Simulation summary

rev-vdW-DF2//r²SCAN+rVV10 run on Ir(111) with 3.9 Br/nm² on the terrace, etch step *IrBr2 + *Br → IrBr3(g) (the Ir is an adatom, and takes Br from the terrace), surface area of 1.02 nm² per cell (remark: not checked against measurements; a higher saddle may lie on the way; its electronic state is in doubt; the open-shell product is less sure; the saddle may be that of another motion) finished: overall barrier height with desorption, max(E_j − E_i) for state j after state i = 4.64 eV
RPBE-D3//r²SCAN+rVV10 run on SiMe3(NHSiMe3) adsorbed on amorphous Al2O3 with 7.2 OH per nm², coverage 0.45 per nm², intact (remark: not checked against measurements; one small patch, and a learned potential made the glass; the surface is metastable, as it has a lower form) finished: adsorbate binding energy E_b (more negative = stronger binding) = -1.06 eV